Calculated properties

Within PBE+U, ScCrO3 in R3c (spins ferromagnetic) is found to have a total magnetic moment per atom of 0.6 μB/atom.